Calculated properties

We ran HSE06-D3(BJ) on r²SCAN+rVV10 geometries on a bilayer of BiTeBr (Br-Bi-Te from the bottom) on BiTeBr (Te-Bi-Br from the bottom) in AbC AcB stacking (sites lettered from the bottom, anions in capitals) (remark: not checked against measurements) and found that its out-of-plane potential difference (top minus bottom, in vacuum) is -16.5 mV.

When the reactant-side complex (gas-phase protolysis, Ti(CH3)Cl3 + CH3OH → Ti(CH3O)Cl3 + CH4) (singlet) is calculated with ωB97X-D3(BJ), the entropy relative to the separated reactants at 298 K and 1 bar is -151.1 J/(mol K) and the Hirshfeld group charge Q of the atoms originating from the first reactant is -0.22 e.

We ran optB88-vdW//rev-vdW-DF2 on Ir(hfac)(CO)2 adsorbed on Ir(211) precovered with 1.1 hfac per nm² (1.82 nm² cell, hfac: hexafluoroacetylacetonate) (remark: the same calculation in rev-vdW-DF2 missed its lab check on clean surfaces) and found that its adsorption energy ΔE_ads (exothermic negative) is -3.99 eV.

When the O vacancy in TiN(001)/a-Al2O3/TiN(001) (5.4 Å from the electrode's outer plane at interface 1, in the amorphous Al2O3, at a site bonded to 3 Al, 8.6×10¹³ per cm²) is calculated with HSE06 (remark: one site in one model; includes a wider rearrangement of the stack; a lone defect's would differ; not checked against measurements), the scavenging energy of this site's O into the electrode onto an inner N site, the displaced N moving towards or into the interface (negative if favorable) is 4.69 eV.

When gaseous TeH(NMe2) (name: (dimethylamido)hydridotellurium) is calculated with PBE0-D3(BJ)//ωB97X-D3(BJ) (remark: not checked against measurements; the ion is at best metastable), the adiabatic IP is 7.37 eV.

When a substrate-free layer, 1.6 nm thick, parallel to the (110) plane of ditantalum silicide (space group I4/mcm) (15 atomic layers, both faces Ta-terminated and cut 0.75 Å above the next Si layer, 300 K, current along [1-1-1]) is calculated with r2SCAN (remark: not checked against measurements), the G_ball/W is 10.1 G₀/nm, the ballistic electrical conductance divided by cross-section area is 0.489 ×10¹⁵ S/m², the bulk-normalized ballistic conductance per area is 1.07 and the σ/σ_bulk in the constant relaxation time approximation with τ = τ_bulk is 0.869.

When the gas-phase dissociation IrCp(CO)(thf)⁺ → IrCp(CO)⁺ + THF (thf: tetrahydrofuran) is calculated with ωB97M-V//ωB97X-D3(BJ) (remark: not checked against measurements), the reaction energy for dissociation at 0 K is 2.22 eV.

When the (Sc(Zr) + Sc(Zr)) complex in monoclinic zirconia (space group P21/c) (charge -1, spin 1/2, about C1 symmetry, nucleus: Sc with 7 O at 2.06 to 2.35 Å, part of the defect, 2.19 Å from the atom with the most spin) is calculated with DD-PBE0 on HSE06 geometries (remark: not checked against measurements; this charge is never the stable one), the scandium-45 quadrupole coupling constant (QCC) is -12.1 MHz.

We ran HSE06 on the (In(Si) + Au(Si)) complex in diamond cubic silicon (space group Fd-3m) (charge +1, spin 1/2, about Cs symmetry, nucleus: Si with 3 Si at 2.34 to 2.35 Å and 1 Au at 2.40 Å, with the most spin) and found that its net unpaired spin inside the atomic Voronoi polyhedron is 0.209 electrons, its local s-channel spin population (PAW-sphere projection) is 0.008 electrons, its spin-up minus spin-down p occupation in the atom's PAW sphere is 0.086 electrons and its atomic d spin population ρ_d (PAW sphere) is 0.001 electrons.

We ran LDA on polar orthorhombic (Pca21) ZrO2 with Y on 6.25% of the cation sites and Cl on 3.12% of the anion sites (stress-free, one quasi-random Zr30Y2O62Cl2 cell) and found that its mean static relative permittivity at constant strain is 25.1, its static k value along the long a-axis at fixed strain is 21.8, its static dielectric tensor component ε_22 at constant strain is 26.8 and its low-frequency dielectric constant along [001], the polar axis, at constant strain is 26.6.

We ran r2SCAN on the (Si(Hf) + C(O)) complex in hafnium oxide (space group Pca21) (charge +1, at a 4-fold site of O, C1 symmetry, local vibrational mode: the 2nd highest of 4, mainly a stretch of O-Si) and found that its fraction of the mode's kinetic energy on an O atom 1.66 Å from the defect's Si (larger fraction of 2 such atoms) is 0.50, its fraction of the mode's kinetic energy localized on the defect's Si atom is 0.30, its fractional contribution to the mode's kinetic energy from the smaller contributor of 2 oxygen atoms 1.66 Å from the defect's silicon is 0.09 and its fraction of the mode's kinetic energy localized on the defect's C atom is 0.03.

We ran LDA on wurtzite AlN with Mg on 16.7% of the cation sites and Sn on 16.7% of the cation sites (stress-free, one quasi-random Al32Mg8Sn8N48 cell, uniform polarization reversal through the layered hexagonal structure) (remark: not checked against measurements) and found that its barrier height for polarization switching is 195.5 meV per formula unit, its energy difference between the reversed and initial states at fixed dopant positions is -7.0 meV per formula unit and its c-axis spontaneous polarization, half the polarization change on switching is 128.0 μC/cm².

When an In atom (bonded to 5 O; 3.48 Å from the defect) at interstitial H (charge -1; as H on metal; nearest metals Zn at 1.7 Å, In at 1.9 Å, Zn at 2.2 Å, Zn at 3.3 Å and In at 3.5 Å) in In-Ga-Zn oxide (amorphous, 5:1:6 metal atomic ratio) is calculated with LAK on r²SCAN geometries (remark: such values missed their lab check, which had only other elements; a learned potential made the glass; usually not the lowest form at this charge), the C_Q(¹¹⁵In) is 211 MHz.

When a C atom (in C6H7; bonded to H and 2 C, and to Al of the surface; one of 4 alike) of reacted Pt(MeCp)Me3 (split into C3H9Pt (on Al) and C6H7 (on Al)) on clean Al(111) (coverage 0.91 per nm²) is calculated with PBEsol ΔSCF on r²SCAN+rVV10 geometries (remark: not checked against measurements; other products may be lower), the core-level C 1s binding-energy shift (relative to C bonded to H, 2 C and Pt in gaseous Pt(MeCp)Me3, a mean over 4 such atoms, after adding the adsorbate-free surface's work function) is -1.20 eV.

When an adsorbed K adatom on a free-standing pentagonal PdSe2 sheet one layer thick is calculated with HSE06 (remark: a charge is only barely stable; such values missed their lab check), the (0/-1) level relative to the valence band maximum is 2.17 eV, the (0/-1) level's depth below the conduction band minimum is 0.04 eV and the defect level ε(0/-1) with respect to the vacuum level is -3.80 eV.

When an In atom (bonded to 6 O; 2.87 Å from the defect) at interstitial H (charge +1; as a hydroxyl; nearest metals In at 2.7 Å, Zn at 2.7 Å, Zn at 2.8 Å, In at 2.8 Å and In at 2.9 Å) in amorphous In-Ga-Zn oxide (In:Ga:Zn = 4:1:1) is calculated with LAK on r²SCAN geometries (remark: such values missed their lab check, which had only other elements; a learned potential made the glass), the C_Q(¹¹⁵In) is 262 MHz.

When substitutional Re on the Ta site in amorphous Ru37Ta37N26 (mean over sites) is calculated with RPBE on r²SCAN geometries (remark: not checked against measurements; a learned potential made the glass; only 1 site gave a value; sites were chosen for an easy hop of the host's atom), the binding energy to a neighboring Ta vacancy (positive = attractive) is -0.07 eV and the vacancy-assisted diffusion activation energy measured from the Ta self-diffusion value (difference of migration barriers, less the binding to the vacancy) is -0.01 eV.

We ran r2SCAN on (0001) cleavage of hafnium diboride (space group P6/mmm) (AlB2-type structure, cut between atomic planes 1.74 Å apart, with B outermost on one side and Hf on the other) (remark: r2SCAN probably overstates the clean faces' magnetism) and found that its decohesion stress at 0.15 Å opening without atomic relaxation is 25.1 GPa, its decohesion stress at 0.3 Å opening without atomic relaxation is 40.3 GPa, its decohesion stress at 0.45 Å opening without atomic relaxation is 48.4 GPa, its decohesion stress at 0.6 Å opening without atomic relaxation is 51.8 GPa, its decohesion stress at 0.67 Å opening without atomic relaxation is 52.1 GPa and its decohesion stress at 0.8 Å opening without atomic relaxation is 51.0 GPa.

When the H-decorated V_As near the interface between Al2O3 and cation-terminated In0.5Ga0.5As(001) (4.9 Å into the In0.5Ga0.5As from interface 1, the upper cation-terminated (001) face of In0.5Ga0.5As against Al2O3) is calculated with HISS (remark: one site in one model; the same calculation in HSE06 missed its lab check), the E(+2/0) − E_V, with E_V of In0.5Ga0.5As is 0.52 eV.

When the (N(O) + Mg(Ga)) complex in monoclinic gallium oxide (charge +3, spin 1/2, on the O site with 3 Ga at a mean 1.91 Å and the Ga site with 6 O at a mean 2.00 Å, about C1 symmetry, nucleus: Ga with 6 O at 1.89 to 2.25 Å, 3.01 Å from the atom with the most spin) is calculated with DD-PBE0 on HSE06 geometries, the C_Q(⁶⁹Ga) is 23.3 MHz and the net unpaired spin inside the atomic Voronoi polyhedron is 0.001 electrons.

When O vacancy with added H near the amorphous HfO2/amorphous SiO2 interface (2.0 Å into the amorphous HfO2 from interface 1) is calculated with HISS (remark: one site in one model; a metastable level in HSE06; the glass itself may hold the carrier; includes a wider rearrangement of the stack; the same calculation in HSE06 missed its lab check), the thermodynamic transition level ε(-1/-2) relative to the valence band maximum of amorphous HfO2 is 5.74 eV and the thermodynamic transition level ε(-2/-3) relative to the valence band maximum of amorphous HfO2 is 5.63 eV.

We ran HSE06-D3(BJ)//r²SCAN+rVV10 with a ωB97M-V cluster correction on the reaction N-H* + N-AlMe(OiPr)* → (N)2Al(OiPr)* + CH4 (later ligand exchange; following N-H* + AlMe2(OiPr) → N-AlMe(OiPr)* + CH4; the grafted Al is bonded to one N and two NH2 of the surface) on NH2/NH-terminated β-Si3N4(0001) (6.0 and 6.0 nm⁻², respectively) (1.50 nm² cell) (remark: not checked against measurements; other bonds change too) and found that its reaction energy to the separated products is 0.00 eV, its reaction energy to the adsorbed products, before desorption is -0.16 eV and its energy of desorption of the volatile reaction product is 0.16 eV.

When AlN (wurtzite), In content 4.17% and Gd content 4.17% of cation sites (stress-free, one quasi-random Al44In2Gd2N48 cell, uniform polarization reversal through the layered hexagonal structure) is calculated with r2SCAN (remark: not checked against measurements), the barrier height for polarization switching is 258.3 meV per formula unit, the energy difference between the reversed and initial states at fixed dopant positions is 2.0 meV per formula unit and the c-axis spontaneous polarization, half the polarization change on switching is 129.7 μC/cm².

We ran r2SCAN on an O vacancy decorated with NH near the interface of amorphous SiO2 on amorphous InGaZnO4 (1.6 Å into the amorphous SiO2 from interface 1) (remark: one site in one model; shallow levels aren't counted) and found that its stable charge state across the a-InGaZnO4 band gap is 0.00 e.

When the band of the Si-O stretch of OH bonded to Si (mixed with the motion of the slab's own bonds; 2 modes per cell) at the reacting site before the step O-HfCl3* + iPrOH → O-HfCl2(OiPr)* + HCl (earlier: HfCl4 binds at O-H and loses Cl as HCl) on (101) surface of α-cristobalite SiO2 with 4.9 Q³ silanols/nm² (1.6 nm² cell) is calculated with r²SCAN+rVV10 (remark: not checked against measurements), the integrated IR absorption intensity per cell, polarised along the surface normal is 15 km/mol.

We ran RPBE + transition-state theory with a kT/h prefactor on a near-interface N dangling bond with mixed back bonds (two Ga, one Al) for SiO2 on polar-oriented Al0.25Ga0.75N (0.8 Å into the Al0.25Ga0.75N from interface 2, the N face, (000-1), of Al0.25Ga0.75N against SiO2, total charge 0, reaction: N-H + H′2 → N-H′ + HH′) (remark: one path at one site in one model; not checked against measurements) and found that its log10 of the zero-point-energy-corrected forward reaction frequency in Hz (s⁻¹) at 125 °C is -16.8, its log10 of the zero-point-energy-corrected forward reaction frequency in Hz (s⁻¹) at 400 °C is -4.4, its decadic logarithm of the ZPVE-corrected rate constant of the reverse reaction in s⁻¹ at 125 °C is -16.8 and its decadic logarithm of the ZPVE-corrected rate constant of the reverse reaction in s⁻¹ at 400 °C is -4.4.

When the point defect Re(Ta) in LiNbO3-type lithium tantalate is calculated with r2SCAN, the d_min(Re–O), q = -2 is 2.01 Å, the displacement of Re from the lattice site in charge state -2 is 0.10 Å, the d_min(Re–O), q = -4 is 2.00 Å and the displacement of Re from the lattice site in charge state -4 is 0.12 Å.

When the (Vac(O) + Li(Mg)) complex in periclase (magnesium oxide) (charge 0, spin 1/2, about C4v symmetry, nucleus: O with 6 Mg at 2.09 to 2.11 Å, 4.66 Å from the atom with the most spin, mean of 4 alike) is calculated with DD-PBE0 on HSE06 geometries, the isotropic part of the ¹⁷O hyperfine tensor is -1.15 MHz, the A_dip(¹⁷O) (A∥ = A_iso + 2A_dip) is -0.14 MHz, the e²qQ/h for ¹⁷O is -0.05 MHz and the net unpaired spin inside the atomic Voronoi polyhedron is 0.001 electrons.

We ran HSE06 on the (F(N) + Be(Ga)) complex in wurtzite gallium nitride (in its lowest form at each charge) (remark: not checked against measurements) and found that its (+1/-1) level relative to the valence band maximum is 3.08 eV, its pressure coefficient of the (+1/-1) transition level relative to the valence band maximum is -2 meV/GPa and its pressure coefficient of the (+1/-1) transition level relative to the conduction band, as depth below the CBM is 41 meV/GPa.

We ran HSE06 on r²SCAN geometries on an O atom (bonded to 2 Ga and 1 Zn; 2.93 Å from the defect) at an O vacancy (charge 0; the missing O was bonded to 2 Ga and 1 Zn; nearest metals Ga at 1.5 Å, Ga at 1.6 Å, Zn at 2.4 Å, Zn at 3.1 Å and Ga at 3.2 Å) in amorphous GaZnO_x (Ga/Zn = 2/1) (remark: such values missed their lab check; a learned potential made the glass) and found that its ¹⁷O NMR quadrupolar coupling parameter C_Q is 3.16 MHz.

When Cr on Ti's site in rutile TiO2 (space group P42/mnm) (charge -1, spin 3/2, about D2h symmetry, nucleus: Cr with 6 O at 1.98 to 2.00 Å, part of the defect and with the most spin) is calculated with DD-PBE0 on HSE06 geometries (remark: not checked against measurements), the chromium-53 nuclear quadrupole coupling constant (NQCC) is -2.96 MHz.

When the TaSi2(10-12) surface reaction SiH4* → SiH3* + H* (Si-terminated slab, 11.8 at./nm² of preadsorbed Si) (1.53 nm² cell) is calculated with r²SCAN+rVV10//rev-vdW-DF2 (remark: the same calculation in rev-vdW-DF2 missed its lab check on clean surfaces' barriers), the forward barrier E_a,fwd, referenced to the adsorbed reactant is 0.50 eV, the reverse barrier referenced to the products adsorbed separately is 1.87 eV and the apparent activation barrier, referenced to the gas-phase reactant is 0.18 eV.